At the r²SCAN+D3(BJ)-ATM level, SbSeBr (P2$_1$/m) shows a ΔH$_f$ of -0.55 eV per atom.
At the GGA-PBEsol level, Zr$_3$InB (Pm$\bar{3}$m) (remark: without LO-TO splitting) shows a highest phonon wavenumber at q = 0 (without LO–TO splitting) of 613 cm^-1.
At the DFT-LDA level, PdNi$_2$Ga (P4/mmm) shows a ΔH$_f$ of -0.35 eV per atom.
According to r²SCAN+D3(BJ)-ATM, ZnCdP4 (Pc) has a ΔH$_f$ of -0.24 eV per atom.
At the PBEsol+DMFT level, RuCo2GeSi2 (P4mm) shows a largest lasting magnetic moment of any d shell in the paramagnetic regime of 0.324 μ_B, a largest unscreened (instantaneous) d-shell local moment of 1.411 μ_B and a m*/m$_{band}$ of 1.423.
At the SCAN+rVV10 level, In4Al3Sb6As (R3m) shows a calculated E$_{gap}$ of 0.00 eV.
At the r2SCAN meta-GGA level, PdAu$_4$Sn (C2/m) shows a min. optical phonon freq. at Γ (imag. as negative) of 41.81 cm^-1.
According to DFT-LDA, Ti$_3$Ir$_2$NiAl$_3$ (P$\bar{6}$2m) (+1.5% (0001) biaxial strain) has an average volume per atom of 14.4 Å³ per atom.
According to HSE06 hybrid DFT, AlB2-type CrB$_2$ has a min. optical phonon freq. at Γ (imag. as negative) of 424.5 cm^-1.
At the PET-OMAD-S (machine-learned potential) level, InAl$_4$GaN$_6$ (Cm) shows a longitudinal sound speed in the polycrystalline material of 8.262 km s⁻¹, a transverse acoustic velocity v$_T$ in polycrystalline form of 4.634 km s⁻¹ and a θ$_D$ from the mean sound velocity of 683.3 K.
At the DFT-LDA level, alpha-FeSi$_2$ (+2% [001] uniaxial strain, lateral dimensions fixed) (remark: without LO-TO splitting) shows a highest phonon wavenumber at q = 0 (without LO–TO splitting) of 521 cm^-1.
At the HSE06 hybrid DFT level, VRuCoSi3 (R3m) (at 3 GPa) shows an average DOS within approximately ±0.2 eV of the Fermi level of 0.381 states/eV per atom.
At the AM05 level, ZrHf$_3$C$_4$ (Pmmm) shows a calculated E$_{gap}$ of 0.00 eV.
According to r2SCAN meta-GGA, Cd$_5$Se$_4$Te (R$\bar{3}$m) has an average volume per atom of 24.0 Å³ per atom.
According to HSEsol, YRu2Sb2 (I4/mmm) has a calculated E$_{gap}$ of 0.00 eV.
According to GGA-PBEsol, KNa$_2$Sb (Fm$\bar{3}$m) (-0.8% (001) biaxial strain) has an elastic strain energy of 0.525 meV per atom and a mean biaxial stress (tension positive) of -0.287 GPa.
At the r2SCAN meta-GGA level, B3 AlAs (+3.6% shear deformation between [001] and [110]) shows a ⟨d$_{NN}$⟩ of 2.441 Å, a shortest Al–neighbor distance in the first coordination shell of 2.441 Å and a maximum first-shell bond length around aluminum of 2.477 Å.
According to r2SCAN meta-GGA, Rh5Cu (P4/mmm) has a ΔH$_f$ of 0.04 eV per atom.
According to HSE06 hybrid DFT, FeAuF$_6$ (R$\bar{3}$) (fixed RuAuF$_6$ cell) (remark: doubtful) has a min. optical phonon freq. at Γ (imag. as negative) of 83.40 cm^-1.
At the r2SCAN meta-GGA level, La$_6$MoO$_{12}$ (R$\bar{3}$) (+1.5% (10$\bar{1}$0) biaxial strain) shows a calculated E$_g$ (direct) of 2.816 eV.
According to MACE-MPA-0 (machine-learned potential), Ag$_2$CdGeS$_4$ (I$\bar{4}$) (biaxially strained by +2.25% in the (001) plane, cell otherwise fixed) has a min. optical phonon freq. at Γ (imag. as negative) of 36.52 cm^-1.
At the AM05 level, Sc$_2$Co$_3$Ir$_3$B$_4$ (Cmmm) shows an average DOS within approximately ±0.4 eV of the Fermi level of 0.515 states/eV per atom.
At the HSE06 hybrid DFT level, Cd$_2$SSe (R3m) shows a calculated E$_{gap}$ of 1.65 eV.
At the r2SCAN meta-GGA level, Ca3SiO (Imma) (-1% biaxial strain in the (001) plane) shows a min. optical phonon freq. at Γ (imag. as negative) of 18.77 cm^-1.